* low-density a-InGaZnO4 (ρ = 5.24 g/cm³), Ga atom (bonded to 4 O at 1.83 to 1.85 Å), defect-free, quenched sample 3: r2SCAN with semicore states (remark: such values missed their lab check; a learned potential made the glass) gallium-71 quadrupolar coupling C_Q -12.1 MHz